monoclinic P21/c ZrO₂ (001) sandwiched between O-terminated RuO₂(100) electrodes under short-circuit conditions (8 cation planes thick, clamped to the polar phase's lattice, twofold axis a along the polar phase's long axis, rutile RuO2 strained to fit the film, abrupt single-domain model) was studied in r2SCAN+rVV10 (remark: the same calculation in HSE06 missed its lab check; an electrode reconstructed), where its mean electron SBH of the two contacts equals 2.56 eV and its hole barrier height averaged over both interfaces equals 1.62 eV.
Within LDA on r2SCAN+rVV10 geometries, a shorted capacitor of polar (Pca21) ZrO2 (001) between Mo(110) electrodes (8 cation planes thick, bcc Mo strained to fit the film, abrupt single-domain model, polarization counted from cubic fluorite, with 1/2 H added for each outermost cation at its top interface, polarized toward the top interface) (remark: the same calculation in HSE06 missed its lab check) is found to have an electron barrier height for polarization directed away from the interface of 1.14 eV, an electron injection barrier at the electrode to which the polarization points of 1.07 eV, a depth of the valence-band maximum below the electrode Fermi level (P away from the interface) of 2.67 eV and a hole barrier height for polarization directed toward the interface of 2.75 eV.
Within RPBE on r2SCAN+rVV10 geometries, a wurtzite Zn₀.₆₇Mg₀.₃₃O(0001) film sandwiched between Al-terminated RuAl(001) electrodes under short-circuit conditions (8 cation layers, cation-ordered alloy with the minority species in zigzag chains, CsCl-structured RuAl strained into lattice match with the film, sharp-interface monodomain model) (remark: the same calculation in HSE06 missed its lab check; the electrode is strained by up to 5.9%; sensitive to the k-mesh; carriers spilled into the film in r2SCAN+rVV10, so barriers and fields reflect a pinned band edge, not the interface) is found to have an electron barrier height for polarization directed away from the interface of -0.32 eV, an electron injection barrier at the electrode to which the polarization points of -0.65 eV, a depth of the valence-band maximum below the electrode Fermi level (P away from the interface) of 2.16 eV and a hole barrier height for polarization directed toward the interface of 2.49 eV.
Within r2SCAN+rVV10, a short-circuited W(110)/wurtzite Ga₀.₆₇Sc₀.₃₃N(0001)/W(110) capacitor (8 cation planes thick, ordered alloy with zigzag chains of the minority cation, bcc W strained to the film, single domain) (remark: the same calculation in HSE06 missed its lab check; an interface reacted) is found to have an electron barrier height for polarization directed away from the interface of 1.12 eV, an electron injection barrier at the electrode to which the polarization points of 1.80 eV, a depth of the valence-band maximum below the electrode Fermi level (P away from the interface) of 2.35 eV and a hole barrier height for polarization directed toward the interface of 1.67 eV.
Within RPBE on r2SCAN+rVV10 geometries, the Ag(001)/PbTiO₃(001)/SrRuO₃(001) capacitor, listed top to bottom, with SrO-ended SrRuO₃ and tetragonal P4mm PbTiO₃, in short circuit (17 cation planes with TiO₂ terminal layers, cubic perovskite SrRuO₃ plus fcc Ag taking the film's in-plane lattice constant, abrupt single-domain, final polarization downward from spontaneous switching of the opposite starting polarity) (remark: the same calculation in HSE06 missed its lab check; the top electrode is strained by up to 5.0%; sensitive to the k-mesh; carriers spilled into the film in r2SCAN+rVV10, so barriers and fields reflect a pinned band edge, not the interface) is found to have an electron barrier height for polarization directed away from the interface of 0.78 eV, an electron injection barrier at the electrode to which the polarization points of -0.31 eV, a depth of the valence-band maximum below the electrode Fermi level (P away from the interface) of 0.94 eV and a hole barrier height for polarization directed toward the interface of 2.03 eV.
a polar Pca2_1 HfO₂(001) slab between the Ti faces of two TiN(111) electrodes shorted together (8 cation planes thick, rock-salt TiN strained to fit the film, abrupt single-domain model, polarization counted from cubic fluorite, with 1/2 O added and 1/2 H added for each outermost cation at its top interface, polarized away from the top interface) was studied in LDA on r2SCAN+rVV10 geometries (remark: the same calculation in HSE06 missed its lab check), where its electron barrier height for polarization directed away from the interface equals 0.89 eV, its electron injection barrier at the electrode to which the polarization points equals 1.04 eV, its depth of the valence-band maximum below the electrode Fermi level (P away from the interface) equals 3.42 eV and its hole barrier height for polarization directed toward the interface equals 3.27 eV.
Within LDA on r2SCAN+rVV10 geometries, a polar Pca2_1 Hf₀.₅Zr₀.₅O₂(001) slab between the Ti faces of two TiN(111) electrodes shorted together (8 cation planes thick, ordered alloy, at -1% biaxial strain, rock-salt TiN strained to fit the film, abrupt single-domain model, polarization counted from cubic fluorite) (remark: the same calculation in HSE06 missed its lab check) is found to have an electron injection barrier at the electrode to which the polarization points of 0.83 eV.
a shorted capacitor of wurtzite Al0.67Sc0.33N (0001) between Pd(001) electrodes (8 cation planes thick, ordered alloy with zigzag chains of the rarer cation, fcc Pd strained to fit the film, abrupt single-domain model) was studied in r2SCAN+rVV10 (remark: the same calculation in HSE06 missed its lab check; the electrode is strained by up to 6.7%; an electrode reconstructed), where its electron barrier height for polarization directed away from the interface equals 2.01 eV, its electron injection barrier at the electrode to which the polarization points equals 1.47 eV, its depth of the valence-band maximum below the electrode Fermi level (P away from the interface) equals 1.12 eV and its hole barrier height for polarization directed toward the interface equals 1.67 eV.
a shorted metal-ferroelectric-metal structure of Pca2_1 ZrO₂(111) with Ru(0001) as top and bottom electrodes (6 cation planes thick, hcp Ru strained to fit the film, abrupt single-domain model, polarization counted from cubic fluorite, with 1/2 F added for each outermost cation at its top interface, polarized away from the top interface) was studied in LDA on r2SCAN+rVV10 geometries (remark: the same calculation in HSE06 missed its lab check), where its electron barrier height for polarization directed away from the interface equals 1.41 eV, its electron injection barrier at the electrode to which the polarization points equals 1.58 eV, its depth of the valence-band maximum below the electrode Fermi level (P away from the interface) equals 2.41 eV and its hole barrier height for polarization directed toward the interface equals 2.23 eV.
Within PBEsol on r2SCAN+rVV10 geometries, a wurtzite-phase Al₀.₈₆Sc₀.₁₄N (0001) layer between two grounded N-terminated MoN (0001) contacts (8 cation layers, cation-ordered alloy with the minority species in zigzag chains, NiAs-structured MoN strained into lattice match with the film, sharp-interface monodomain model) (remark: the same calculation in HSE06 missed its lab check; an electrode reconstructed; sensitive to spin) is found to have an electron barrier height for polarization directed away from the interface of 2.34 eV, an electron injection barrier at the electrode to which the polarization points of 3.01 eV, a depth of the valence-band maximum below the electrode Fermi level (P away from the interface) of 1.07 eV and a hole barrier height for polarization directed toward the interface of 0.40 eV.
a shorted metal-ferroelectric-metal structure of Pca2_1 Hf₀.₅Zr₀.₅O₂(001) with Re(0001) as top and bottom electrodes (cation-ordered monodomain film of 8 cation layers, hcp Re electrodes strained to the film lattice, sharp interfaces, P relative to cubic fluorite) was studied in TASK on r2SCAN+rVV10 geometries (remark: the same calculation in HSE06 missed its lab check; the electrode is strained by up to 5.5%), where its electron barrier height for polarization directed away from the interface equals 1.85 eV, its electron injection barrier at the electrode to which the polarization points equals 2.85 eV, its depth of the valence-band maximum below the electrode Fermi level (P away from the interface) equals 3.52 eV and its hole barrier height for polarization directed toward the interface equals 2.52 eV.
Within HSE06 band edges on the r2SCAN+rVV10 line-up, a wurtzite-phase Zn₀.₆₇Mg₀.₃₃O (0001) layer between two grounded N-terminated MoN (0001) contacts (8 cation layers, cation-ordered alloy with the minority species in zigzag chains, NiAs-structured MoN strained into lattice match with the film, sharp-interface monodomain model) (remark: this method missed its lab check; an electrode reconstructed; carriers spilled into the film in r2SCAN+rVV10, so barriers and fields reflect a pinned band edge, not the interface) is found to have an electron barrier height for polarization directed away from the interface of 2.64 eV, an electron injection barrier at the electrode to which the polarization points of 2.13 eV, a depth of the valence-band maximum below the electrode Fermi level (P away from the interface) of 0.84 eV and a hole barrier height for polarization directed toward the interface of 1.34 eV.
a short-circuited Pt(111)/wurtzite AlN(0001)/Pt(111) capacitor (8 cation planes thick, fcc Pt strained to fit the film, abrupt single-domain model, with 1 N removed and 1 O added for each outermost cation at its top interface, polarized toward the top interface) was studied in r2SCAN+rVV10 (remark: the same calculation in HSE06 missed its lab check; an electrode reconstructed), where its electron barrier height for polarization directed away from the interface equals 3.38 eV, its electron injection barrier at the electrode to which the polarization points equals 0.73 eV, its depth of the valence-band maximum below the electrode Fermi level (P away from the interface) equals 1.46 eV and its hole barrier height for polarization directed toward the interface equals 4.11 eV.
Within LDA on r2SCAN+rVV10 geometries, a shorted capacitor of tetragonal (P4mm) KNbO3 (001) between Fe(001) electrodes (17 cation planes thick, ending in NbO2, bcc Fe strained to fit the film, abrupt single-domain model) (remark: the same calculation in HSE06 missed its lab check; sensitive to the k-mesh; carriers spilled into the film in r2SCAN+rVV10, so barriers and fields reflect a pinned band edge, not the interface) is found to have an electron barrier height for polarization directed away from the interface of 0.19 eV, an electron injection barrier at the electrode to which the polarization points of -0.41 eV, a depth of the valence-band maximum below the electrode Fermi level (P away from the interface) of 1.32 eV and a hole barrier height for polarization directed toward the interface of 1.92 eV.
a short-circuited oxide capacitor of tetragonal PbTiO₃ (001) (P4mm) on SrRuO₃(001) and under SrMoO₃(001), both electrodes with SrO termination (17 cation planes thick, ending in TiO2, cubic perovskite SrRuO3 and cubic perovskite SrMoO3 strained to fit the film, abrupt single-domain model, polarized away from the top interface) was studied in PBEsol on r2SCAN+rVV10 geometries (remark: the same calculation in HSE06 missed its lab check; carriers spilled into the film in r2SCAN+rVV10, so barriers and fields reflect a pinned band edge, not the interface), where its electron barrier height for polarization directed away from the interface equals 0.63 eV, its electron injection barrier at the electrode to which the polarization points equals -0.37 eV, its depth of the valence-band maximum below the electrode Fermi level (P away from the interface) equals 1.01 eV and its hole barrier height for polarization directed toward the interface equals 2.01 eV.
a polar Pca2_1 Hf₀.₅Zr₀.₅O₂(001) slab between the O faces of two RuO₂(100) electrodes shorted together (8 cation planes thick, ordered alloy, rutile RuO2 strained to fit the film, abrupt single-domain model, polarization counted from cubic fluorite, with 1/2 O removed and 1/2 F added for each outermost cation at its top interface, polarized toward the top interface) was studied in PBEsol with a finer k-mesh on r2SCAN+rVV10 geometries (remark: the same calculation in HSE06 missed its lab check; an electrode reconstructed), where its electron barrier height for polarization directed away from the interface equals 3.11 eV, its electron injection barrier at the electrode to which the polarization points equals 1.87 eV, its depth of the valence-band maximum below the electrode Fermi level (P away from the interface) equals 0.91 eV and its hole barrier height for polarization directed toward the interface equals 2.16 eV.